P42/nmc HfO₂ containing 6.25 cation% La, 6.25 cation% Y and compensating vacancies on 3.12% of O sites, stress-free, one quasi-random Hf28La2Y2O62 cell by PBEsol (remark: the same calculation in r2SCAN+rVV10 missed its lab check; the tetragonal cell is distorted, and is tetragonal only on average) -> mean static permittivity (at fixed strain) 35.0, lowest principal static permittivity (at fixed strain) 23.4, middle principal static permittivity (at fixed strain) 36.6, highest principal static permittivity (at fixed strain) 45.0
Sn-alloyed polar Pca2₁ Hf₀.₅Zr₀.₅O₂ with Sn on 6.25% of cation sites, (111) film at 0% biaxial strain, one quasi-random Hf15Zr15Sn2O64 cell by LDA (remark: not checked against measurements) -> mean static permittivity (at fixed strain) 22.5, static permittivity normal to the film (at fixed strain) 22.3, mean optical permittivity 5.32, static permittivity along the long axis a (at fixed strain) 19.8, static permittivity along b (at fixed strain) 24.4, static permittivity along the polar axis c (at fixed strain) 23.3
Si-doped o-ZrO₂ (Pca2₁) at 12.5% of the cation sites, with the dopants layered in successive adjacent cation planes perpendicular to a, stress-free, Zr28Si4O64 cell by PBEsol -> mean static permittivity (at fixed strain) 28.5, static permittivity along the long axis a (at fixed strain) 21.4, static permittivity along b (at fixed strain) 29.3, static permittivity along the polar axis c (at fixed strain) 35.0
polar o-Hf₀.₅Zr₀.₅O₂ with 18.8% of the cations replaced by Sb and 4.69% of the O sites left vacant as compensation, stress-free, one quasi-random Hf13Zr13Sb6O61 cell by r2SCAN -> mean static permittivity (at fixed strain) 26.0, static permittivity along the long axis a (at fixed strain) 23.3, static permittivity along b (at fixed strain) 27.3, static permittivity along the polar axis c (at fixed strain) 27.6
polar o-HfO₂ with 3.12% of the cations replaced by Ca and 1.56% of the O sites left vacant as compensation, (111) film at +2% biaxial strain, one quasi-random Hf31CaO63 cell by r2SCAN (remark: not checked against measurements) -> mean static permittivity (at fixed strain) 24.2, static permittivity normal to the film (at fixed strain) 22.5, mean optical permittivity 4.63, static permittivity along the long axis a (at fixed strain) 20.4, static permittivity along b (at fixed strain) 26.0, static permittivity along the polar axis c (at fixed strain) 26.1
polar o-Hf₀.₅Zr₀.₅O₂ with 3.12% of the cations replaced by Ca and 1.56% of the O sites left vacant as compensation, (001) film at +1% biaxial strain, one quasi-random Zr16Hf15CaO63 cell by PBEsol (remark: not checked against measurements) -> mean static permittivity (at fixed strain) 25.4, static permittivity normal to the film (at fixed strain) 26.3, mean optical permittivity 5.26, static permittivity along the long axis a (at fixed strain) 22.0, static permittivity along b (at fixed strain) 27.9, static permittivity along the polar axis c (at fixed strain) 26.3
aluminum- and chlorine-doped TiO₂ anatase (1 Al in place of titanium and 1 Cl in place of oxygen in 8 formula units), lowest arrangement found, stress-free, space group P1, the ideal anatase cell's axes a ≤ b, single domain at 0 K and fixed strain by r²SCAN+rVV10 with PBEsol's Born charges and ε∞ (remark: this method missed its lab check; the cell is polar, so this may be a frozen ferroelectric's response) -> mean static permittivity 41.8, static permittivity along a 40.4, static permittivity along b 55.9, static permittivity along c 28.9
HfO₂:Sc,Nb (12.5 and 12.5 cat%, respectively) in the monoclinic P21/c phase, stress-free, one quasi-random Hf24Sc4Nb4O64 cell by PBEsol -> mean static permittivity (at fixed strain) 20.1, lowest principal static permittivity (at fixed strain) 16.2, middle principal static permittivity (at fixed strain) 20.8, highest principal static permittivity (at fixed strain) 23.1
polar orthorhombic (Pca21) ZrO2 with Sr on 3.12% of the cation sites and compensating vacancies on 1.56% of the O sites, (111) film at +1% biaxial strain, one quasi-random Zr31SrO63 cell by PBEsol (remark: not checked against measurements) -> mean static permittivity (at fixed strain) 27.6, static permittivity normal to the film (at fixed strain) 27.3, mean optical permittivity 5.44, static permittivity along the long axis a (at fixed strain) 23.5, static permittivity along b (at fixed strain) 29.6, static permittivity along the polar axis c (at fixed strain) 29.8
Ti-alloyed polar Pca2₁ HfO₂ with Ti on 6.25% of cation sites, (001) film at +2% biaxial strain, one quasi-random Hf30Ti2O64 cell by LDA (remark: not checked against measurements) -> mean static permittivity (at fixed strain) 25.7, static permittivity normal to the film (at fixed strain) 25.5, mean optical permittivity 5.30, static permittivity along the long axis a (at fixed strain) 22.1, static permittivity along b (at fixed strain) 29.6, static permittivity along the polar axis c (at fixed strain) 25.5
SrTiO₃ (perovskite, 4 f.u. cell, 1 Hf in place of Ti), stress-free, space group P1, pseudocubic axes a ≤ b ≤ c, single domain at 0 K and fixed strain by r²SCAN+rVV10 with PBEsol's Born charges and ε∞ (remark: this method missed its lab check; a very soft mode makes the permittivity uncertain along one axis; functionals disagree over twofold along one direction; the cell is polar, so this may be a frozen ferroelectric's response; its symmetry isn't settled; omits the quantum motion that keeps real SrTiO3 non-polar) -> mean static permittivity 209, static permittivity along a 284, static permittivity along b 297, static permittivity along c 46.9
monoclinic HfO₂, space group P21/c, doped with aluminum (6.25% of cation sites) and containing 1.56% compensating oxygen vacancies, clamped to the polar phase's (111) plane at -1% biaxial strain, in its own lowest orientation, one quasi-random Hf30Al2O63 cell by r²SCAN+rVV10 (remark: not checked against measurements; the monoclinic phase is strongly distorted) -> mean static permittivity (at fixed strain) 22.6, static permittivity normal to the film (at fixed strain, with its long axis at about 55° to the film's normal, its twofold axis at about 55° to the film's normal and the normal within its acute angle) 21.1, mean optical permittivity 4.49, lowest principal static permittivity (at fixed strain) 15.3, middle principal static permittivity (at fixed strain) 22.4, highest principal static permittivity (at fixed strain) 30.2
Gd-doped tetragonal (P42/nmc) HfO₂ with Gd on 6.25% of cation sites and compensating vacancies on 1.56% of O sites, clamped to the polar phase's (111) plane at -2% biaxial strain, in its own lowest orientation, one quasi-random Hf30Gd2O63 cell by PBEsol (remark: the same calculation in r2SCAN+rVV10 missed its lab check; the tetragonal cell is distorted, and is tetragonal only on average; linear only in small fields) -> mean static permittivity (at fixed strain) 29.0, static permittivity normal to the film (at fixed strain, with its fourfold axis at about 55° to the film's normal) 24.1, lowest principal static permittivity (at fixed strain) 19.0, middle principal static permittivity (at fixed strain) 26.3, highest principal static permittivity (at fixed strain) 41.8
polar Pca2₁ orthorhombic HfO₂, (111) film at +1% biaxial strain by LDA (remark: not checked against measurements) -> mean static permittivity (at fixed strain) 21.9, static permittivity normal to the film (at fixed strain) 21.3, mean optical permittivity 5.15, static permittivity along the long axis a (at fixed strain) 19.6, static permittivity along b (at fixed strain) 24.5, static permittivity along the polar axis c (at fixed strain) 21.7
polar o-ZrO₂ with 12.5% of the cations replaced by In and 3.12% of the O sites left vacant as compensation, stress-free, one quasi-random Zr28In4O62 cell by r2SCAN -> mean static permittivity (at fixed strain) 26.9, static permittivity along the long axis a (at fixed strain) 21.6, static permittivity along b (at fixed strain) 26.2, static permittivity along the polar axis c (at fixed strain) 32.8
perovskite SrHfO3 with 1 Ga for Hf and 1 Nb for Hf in 8 formula units, lowest arrangement found, stress-free, space group P-1, pseudocubic axes a ≤ b ≤ c, single domain at 0 K and fixed strain by r²SCAN+rVV10 with PBEsol's Born charges and ε∞ (remark: this method missed its lab check) -> mean static permittivity 33.5, static permittivity along a 33.9, static permittivity along b 31.9, static permittivity along c 34.8
monoclinic (P21/c) ZrO2 with Gd on 6.25% of the cation sites, Si on 3.12% of the cation sites and compensating vacancies on 1.56% of the O sites, stress-free, one quasi-random Zr29Gd2SiO63 cell by LDA -> mean static permittivity (at fixed strain) 19.3, lowest principal static permittivity (at fixed strain) 16.5, middle principal static permittivity (at fixed strain) 19.5, highest principal static permittivity (at fixed strain) 22.1
polar orthorhombic (Pca21) Hf0.5Zr0.5O2 with Ge on 6.25% of the cation sites, (001) film at -2% biaxial strain, one quasi-random Hf15Zr15Ge2O64 cell by PBEsol (remark: not checked against measurements) -> mean static permittivity (at fixed strain) 23.2, static permittivity normal to the film (at fixed strain) 25.8, mean optical permittivity 5.31, static permittivity along the long axis a (at fixed strain) 19.4, static permittivity along b (at fixed strain) 24.3, static permittivity along the polar axis c (at fixed strain) 25.8
Ca₂ZrO₄ (Ruddlesden-Popper), (001) film at -2% biaxial strain, space group Pbca, the ideal Ruddlesden-Popper cell's axes a ≤ b, single domain at 0 K and fixed strain by LDA (remark: not checked against measurements) -> mean static permittivity 20.7, static permittivity normal to the film 16.5, static permittivity along a 22.8, static permittivity along b 22.8, static permittivity along c 16.5
Hf₀.₅Zr₀.₅O₂:La,P (6.25 and 6.25 cat%, respectively) in the monoclinic P21/c phase, stress-free, one quasi-random Hf14Zr14La2P2O64 cell by r²SCAN+rVV10 -> mean static permittivity (at fixed strain) 19.5, lowest principal static permittivity (at fixed strain) 16.4, middle principal static permittivity (at fixed strain) 18.6, highest principal static permittivity (at fixed strain) 23.7
polar o-Hf₀.₅Zr₀.₅O₂ with 6.25% of the cations replaced by Sc and 1.56% of the O sites left vacant as compensation, (001) film at 0% biaxial strain, one quasi-random Hf15Zr15Sc2O63 cell by r²SCAN+rVV10 (remark: not checked against measurements) -> mean static permittivity (at fixed strain) 22.6, static permittivity normal to the film (at fixed strain) 24.3, mean optical permittivity 4.85, static permittivity along the long axis a (at fixed strain) 19.8, static permittivity along b (at fixed strain) 23.9, static permittivity along the polar axis c (at fixed strain) 24.3
Ti-alloyed polar Pca2₁ Hf₀.₅Zr₀.₅O₂ with Ti on 6.25% of cation sites, (001) film at +3% biaxial strain, one quasi-random Hf15Zr15Ti2O64 cell by LDA (remark: not checked against measurements) -> mean static permittivity (at fixed strain) 28.5, static permittivity normal to the film (at fixed strain) 28.4, mean optical permittivity 5.44, static permittivity along the long axis a (at fixed strain) 23.1, static permittivity along b (at fixed strain) 33.9, static permittivity along the polar axis c (at fixed strain) 28.4
rutile phase of TiO₂, (100) film clamped to the lattice of MoO2, space group C2, the ideal rutile cell's axes, single domain at 0 K and fixed strain by r²SCAN+rVV10 with PBEsol's Born charges and ε∞ (remark: this method missed its lab check; undoped rutile TiO2 comes out much too soft) -> mean static permittivity 110, static permittivity normal to the film 76.2, static permittivity along a 76.2, static permittivity along b 116, static permittivity along c 138
monoclinic ZrO₂, space group P21/c, doped with calcium (3.12% of cation sites) and containing 1.56% compensating oxygen vacancies, clamped to the polar phase's (001) plane at -2% biaxial strain, in its own lowest orientation, one quasi-random Zr31CaO63 cell by r2SCAN (remark: not checked against measurements) -> mean static permittivity (at fixed strain) 18.9, static permittivity normal to the film (at fixed strain, with its long axis along the film's normal and its twofold axis in the film's plane) 16.2, mean optical permittivity 4.81, lowest principal static permittivity (at fixed strain) 15.9, middle principal static permittivity (at fixed strain) 20.1, highest principal static permittivity (at fixed strain) 20.7
yttrium and niobium co-doped tetragonal-phase HfO₂ (P42/nmc), at 3.12% and 3.12% of cation sites, respectively, stress-free, one quasi-random Hf30YNbO64 cell by LDA (remark: the same calculation in r2SCAN+rVV10 missed its lab check; functionals disagree widely) -> mean static permittivity (at fixed strain) 53.3, lowest principal static permittivity (at fixed strain) 19.2, middle principal static permittivity (at fixed strain) 66.2, highest principal static permittivity (at fixed strain) 74.5
P42/nmc ZrO₂ containing 6.25 cation% Y, 3.12 cation% Ce and compensating vacancies on 1.56% of O sites, stress-free, one quasi-random Zr29Y2CeO63 cell by r2SCAN (remark: the same calculation in r2SCAN+rVV10 missed its lab check) -> mean static permittivity (at fixed strain) 43.8, lowest principal static permittivity (at fixed strain) 22.1, middle principal static permittivity (at fixed strain) 51.6, highest principal static permittivity (at fixed strain) 57.7
Ce-alloyed polar Pca2₁ ZrO₂ with Ce on 6.25% of cation sites, (001) film at 0% biaxial strain, one quasi-random Zr30Ce2O64 cell by r²SCAN+rVV10 (remark: not checked against measurements) -> mean static permittivity (at fixed strain) 26.3, static permittivity normal to the film (at fixed strain) 28.8, mean optical permittivity 5.19, static permittivity along the long axis a (at fixed strain) 22.3, static permittivity along b (at fixed strain) 27.9, static permittivity along the polar axis c (at fixed strain) 28.8
perovskite BaTiO₃ with 2 Al substituting for Ti and 1 O vacancy per 8 formula units, lowest arrangement found, stress-free, space group P4mm, pseudocubic axes a ≤ b ≤ c, single domain at 0 K and fixed strain by PBEsol (remark: the same calculation in r2SCAN+rVV10 missed its lab check; the cell is polar, so this may be a frozen ferroelectric's response) -> mean static permittivity 96.9, static permittivity along a 132, static permittivity along b 132, static permittivity along c 26.0
Cr-doped tetragonal (P42/nmc) HfO₂ with Cr on 18.8% of cation sites and compensating vacancies on 4.69% of O sites, stress-free, one quasi-random Hf26Cr6O61 cell by HSE06 (remark: the same calculation in r2SCAN+rVV10 missed its lab check; the tetragonal cell is distorted, and is tetragonal only on average) -> mean static permittivity (at fixed strain) 22.8, lowest principal static permittivity (at fixed strain) 18.1, middle principal static permittivity (at fixed strain) 24.8, highest principal static permittivity (at fixed strain) 25.7
tetragonal (P42/nmc) Hf0.5Zr0.5O2 with Al on 6.25% of the cation sites and compensating vacancies on 1.56% of the O sites, clamped to the polar phase's (111) plane at 0% biaxial strain, in its own lowest orientation, one quasi-random Hf15Zr15Al2O63 cell by PBEsol (remark: the same calculation in r2SCAN+rVV10 missed its lab check; the tetragonal cell is distorted, and is tetragonal only on average; functionals disagree widely) -> mean static permittivity (at fixed strain) 56.7, static permittivity normal to the film (at fixed strain, with its fourfold axis at about 55° to the film's normal) 39.0, lowest principal static permittivity (at fixed strain) 20.0, middle principal static permittivity (at fixed strain) 44.2, highest principal static permittivity (at fixed strain) 106.0
monoclinic (P21/c) ZrO2 with Y on 12.5% of the cation sites and compensating vacancies on 3.12% of the O sites, stress-free, one quasi-random Zr28Y4O62 cell by PBEsol -> mean static permittivity (at fixed strain) 20.2, mean optical permittivity 5.10, lowest principal static permittivity (at fixed strain) 17.4, middle principal static permittivity (at fixed strain) 20.7, highest principal static permittivity (at fixed strain) 22.5
anatase TiO2 with 2 Sc for Ti and 1 Mo for Ti in 16 formula units, lowest arrangement found, stress-free, space group P-4m2, the ideal anatase cell's axes a ≤ b, single domain at 0 K and fixed strain by LDA (remark: the same calculation in r2SCAN+rVV10 missed its lab check; functionals disagree over twofold along one direction; the soft mode is very sensitive to the pseudopotentials) -> mean static permittivity 48.8, static permittivity along a 61.3, static permittivity along b 61.3, static permittivity along c 23.8